Computed values

Calculations on a La dopant on a Si site in nickel monosilicide [Pnma] with PBEsol on r2SCAN geometries (remark: not checked against measurements; may not be converged with the cell's size) yield a solution energy (against bulk La and bulk Si) of 2.78 eV.

Calculations on interstitial O in amorphous InGaZnO4 of low density (4.75 g/cm³) (mean over sites) with DFT-HSE06 (remark: a learned potential made the glass; not checked against measurements; a lower hop is often missed) yield a lowest single-hop barrier (charge -2, the spare oxide ion moves on) of 0.73 eV.

With rev-vdW-DF2//r2SCAN+rVV10, we obtain for the reaction HBr(g) → Br(surface) + 1/2 H2(g) on initially bare Ru(10-10), after adsorbing 17.4 Br per nm² (0.92 nm² cell) (remark: r2SCAN+rVV10 missed its lab check; a lower structure may exist; a rebuilt layer, which a real surface needn't reach; its electronic state is in doubt; r2SCAN+rVV10's magnetism here may be an artefact) a mean reaction energy (from zero up to this coverage) of -0.72 eV.

Calculations on the etch step (*Si)2(*SiCl)SiCl + FNO(g) → (*Si)(*SiCl)SiClF + *Si(NO) (FNO breaking the Si-Si back bond) on Cl-terminated Si(100)-(2×1) (one Cl per dimer atom) (1.18 nm² cell) with r2SCAN+rVV10 yield a zero-point correction to the adsorption energy before reaction of 0.02 eV.

Calculations on the Mg–Si complex (Mg$_\text{C}$–Si$_\text{C}$) in cubic diamond (carbon) (charge +1, spin 1/2, about Cs symmetry) with DFT-HSE06 (remark: probably depends on the cell's size) yield a net spin on all the C atoms of 0.98 electrons, a net spin on all the Mg atoms of 0.02 electrons and a net spin on all the Si atoms of 0.00 electrons.

With HSE06 on r2SCAN+rVV10 geometries, we obtain for layered hexagonal (held flat) Al0.67Sc0.33N with As on 4.17% of the anion sites (stress-free, one quasi-random Al32Sc16N46As2 cell) (remark: not checked against measurements) a highest filled level relative to the wurtzite phase's (aligned at the anions) of 0.59 eV and a lowest empty level relative to the wurtzite phase's (aligned at the anions) of -0.27 eV.

With DFT-HSE06, we obtain for the Mg–Zr complex (Mg$_\text{Al}$–Zr$_\text{Al}$) in α-alumina [R$\bar{3}$c] (charge +1, spin 1/2, about C1 symmetry, nucleus: O with 4 Al at 1.89 to 2.07 Å, 2.37 Å from the atom with the most spin) an isotropic ¹⁷O hyperfine coupling a of -38.3 MHz, an axial ¹⁷O hyperfine coupling b (A∥ = a + 2b) of -49.8 MHz, a quadrupole coupling eQVzz/h of ¹⁷O of -3.51 MHz, a field-gradient asymmetry η of 0.40, a net spin on the atom (in its Voronoi cell) of 0.296 electrons and a net s spin on the atom (in its PAW sphere) of 0.007 electrons.

With DFT-r2SCAN, we obtain for a Ga atom (bonded to 5 O; 3.65 Å from the defect) at an O vacancy (charge +2; the missing O was bonded to 2 Ga and 1 Zn; nearest metals Zn at 2.1 Å, Ga at 2.3 Å, Ga at 2.9 Å, Ga at 3.0 Å and Zn at 3.7 Å) in amorphous phase of In-Ga-Zn-O with 1:2:1 cation stoichiometry (remark: such values missed their lab check; a learned potential made the glass) a quadrupole coupling C_Q of ⁷¹Ga of 12.9 MHz and a field-gradient asymmetry η of 0.72.

Calculations on a Cl atom (in Cl2Si; bonded to Si; accepting an H bond from O; one of 2 alike) of the adsorbed product of the step O-H* + O-SiCl3* → (O)2SiCl2* + HCl (earlier: SiCl4 binds at O-H and loses Cl as HCl) on α-cristobalite SiO$_{2}$(101) surface with 4.9 single silanol groups per nm² (coverage 0.61 per nm²) with r2SCAN ΔSCF on r2SCAN+rVV10 geometries (remark: its lab check passed, but had no case like this; the product may have lower forms) yield a core-level Cl 2p3/2 binding energy (from the vacuum level of the adsorbate-free surface, calibrated to one measured line) of 206.45 eV.

Calculations on one He atom in non-crystalline Na$_{2}$Si$_{2}$O$_{5}$ (at one cell's bottleneck, in a ring of 2 Na, 4 Si and 6 O atoms, centred 1.56 Å from the nearest atom of the undisturbed glass, closest contact He to Na 2.22 Å) with r2SCAN+rVV10 (remark: not checked against measurements; a learned potential made the glass; bonds of the glass change) yield a barrier to permeation (highest point of the easiest path through the glass, relative to the free gas) of 0.66 eV, a barrier to diffusion (highest point of the easiest path through the glass, relative to the lowest site) of 0.68 eV and a zero-point correction to the barrier to permeation of 0.05 eV.

With one-shot HSE06 on r2SCAN+rVV10 orbitals and geometries, we obtain for free-standing GeO$_{2}$(110) (α-PbO$_{2}$-type parent phase, Pbcn, No. 60, thickness of 4 cation layers) (indexed on a 4.3 × 5.3 × 4.8 Å cell, with 2 HF taken up on each face per 33 Å² cell) (remark: not checked against measurements) a surface energy (mean of both faces, relative to the crystal and free HF at 0 K) of -0.61 J/m2, an energy relative to the bulk rutile (P42/mnm) phase and free HF at 0 K of -39.7 meV per cation, an energy of the crystal that it was cut from relative to the bulk rutile (P42/mnm) phase of 115 meV per cation and an energy change from the bare film (per HF taken up, negative if favorable) of -1.938 eV.

With DFT-HSE06, we obtain for a Rh dopant on a Hf site in monoclinic hafnium oxide [P2$_{1}$/c] (charge -2, spin 1/2, about C1 symmetry, nucleus: O with 3 Hf at 2.10 to 2.21 Å and 1 Rh at 2.18 Å, 2.18 Å from the atom with the most spin) an isotropic ¹⁷O hyperfine coupling a of -17.8 MHz, an axial ¹⁷O hyperfine coupling b (A∥ = a + 2b) of -2.09 MHz, a quadrupole coupling eQVzz/h of ¹⁷O of -2.28 MHz, a field-gradient asymmetry η of 0.14, a net spin on the atom (in its Voronoi cell) of 0.012 electrons and a net s spin on the atom (in its PAW sphere) of 0.002 electrons.

Calculations on the reaction AlH(N(CH3)2)2* → Al(N(CH3)2)2* + H* on Al/Cu-terminated θ-CuAl2(101) with r2SCAN+rVV10//rev-vdW-DF2 (remark: this method puts whole depositions too far uphill) yield a reaction energy (each species adsorbed separately) of 0.07 eV.

Calculations on an isolated P atom on free-standing pristine single-layer 1H-WSe$_{2}$ with rev-vdW-DF2 on r2SCAN+rVV10 geometries (remark: barely checked against measurements; a lower state that displaces an atom of the sheet isn't counted) yield a binding energy (at its deepest site, against the free atom, positive if bound) of 0.58 eV.

Calculations on Al on Ge's site next to interstitial F in diamond-cubic Ge [Fd-3m] (at the measured lattice, charge 0, C1 but nearly Cs symmetry, local vibrational mode: the 2nd highest of 4, an asymmetric Ge-Al-Ge stretch) with DFT-HSE06 (remark: the cell may be too small) yield a harmonic wavenumber (64-site cell, one k-point) of 412 cm-1.

With RPBE on rescaled r2SCAN geometries, we obtain for the V_Nb–H complex in niobium diboride [P6/mmm] (H next to 1 B, including the vacancy's formation, H taken from H2 gas, removed Nb referred to the pure element) (remark: not checked against measurements; the real crystal is probably full of vacancies, unlike this ideal one) a solution energy (without zero-point energy) of 2.67 eV and a solution energy (with zero-point energy from r2SCAN) of 2.74 eV.